formula, symmetry, case, theory, remark, result
"β-Si3N4(0001) (NH2: 6.0 nm⁻², NH: 6.0 nm⁻²)", -, "etch step (*N)2(*NH)Sn(NH2) + HF(g) + H2O(g) → (*N)2(*NH)SnF + H2O(g) + NH3(g) (HF replacing NH2, with H2O as the proton's relay; Sn in place of the reacting Si atom), simulation box with 1.50 nm² in-plane area", r2SCAN+rVV10, -, "position of the slab's highest filled level prior to reaction, with the vacuum level set to zero -4.24 eV; lowest unoccupied orbital energy of the initial slab on the absolute vacuum scale -0.70 eV; top of the slab's occupied states relative to vacuum at the end of the step, with any evolved gas removed -4.55 eV; vacuum-referenced energy of the slab's lowest unoccupied state after reaction and desorption of any volatile product -0.93 eV"
Ga2O3 with an amorphous structure, -, "Ga atom (bonded to 6 O; to 5 O without the defect; 1.68 Å from the defect) at an O vacancy (charge +2; the missing O was bonded to 3 Ga; nearest metals Ga at 1.7 Å, Ga at 2.0 Å, Ga at 2.0 Å, Ga at 3.0 Å and Ga at 3.5 Å)", r2SCAN, "not checked against measurements; a learned potential made the glass; includes a lasting rearrangement of the glass; without the cell's charged background, about 0.2 eV higher per unit of positive charge; with the core hole its sign may differ", "Ga 1s binding energy shift in the initial-state approximation, relative to the Ga mean in the pristine film 0.00 eV; initial-state gallium 1s core-electron binding energy minus that of the same atom without the defect 0.00 eV"
bare (110)-oriented tungsten surface, -, "B atom (in BH2; bonded to 2 H, and to 4 W of the surface) of reacted B2H6 (split into BH3 (on W), BH2 (on W) and H (on W)), at a coverage of 0.88/nm²", r2SCAN ΔSCF on r2SCAN+rVV10 geometries, not checked against measurements; other products may be lower, binding-energy shift ΔE_B of the B 1s level from that of B bound to 4 H and one B in gaseous B2H6 after addition of the adsorbate-free surface's work function φ -3.69 eV; initial-state contribution to the B 1s core-level shift relative to B bonded to 4 H and B in gas-phase B2H6 (work function of the adsorbate-free surface added) 0.50 eV; final-state effect on the boron 1s core-level shift from boron bonded to 4 H and another B in an isolated B2H6 molecule after vacuum-level alignment with the adsorbate-free surface's work function -4.19 eV
bare (110)-oriented molybdenum surface, -, "Al atom (in C2H6Al; bonded to 2 C, and to 3 Mo of the surface) of reacted AlMe2Cl (split into C2H6Al (on Mo) and Cl (on Mo)), at a coverage of 0.89/nm²", RPBE ΔSCF on r2SCAN+rVV10 geometries, "its lab check passed, but had no case like this; its calibration, in a metal, may not carry over; other products may be lower", BE(Al 2p3/2) relative to the Fermi edge with single-line experimental calibration 72.25 eV
B-Ta2O5, C2/c, Ti_i defect, HSE06, a lower state may be missing; a charge may not be stable; a further charge may be stable; this method missed its lab check, lowest stable charge state q 0.00 e
"W(CO)6/a-SiO2 (dried surface, strained exposed Si, 1.4 free OH nm⁻²)", -, 0.69 intact molecules per nm², r2SCAN+rVV10, "one small patch, and a learned potential made the glass; the surface is metastable, as it has a lower form", smallest interatomic distance between non-bonded adsorbate O and surface Si atoms 3.13 Å
third transition state in the aqueous cleavage of the Ti-N bond of Ti(OH)3-NHTi(OH)3 (a cluster model of the oxidised surface of a nitride of Ti) by Cl⁻, -, "3 further explicit waters, etchant at 1 mol/L, a path on which the metal first binds the new group; at this point: Ti-N breaks", B3LYP-D4/C-PCM, -, titanium–nitrogen separation along the bond to the leaving group 3.023 Å; imag. freq. (abs. value) 102 cm-1
electron-impact fragmentation of HfF(NH2) gas into the cation Hf(NH2)⁺ and the atomic anion F⁻, -, -, r2SCAN-D4//ωB97X-D3(BJ), not checked against measurements; the spin-orbit correction may lower a closed shell slightly too much, thermochemical threshold at 0 K 9.85 eV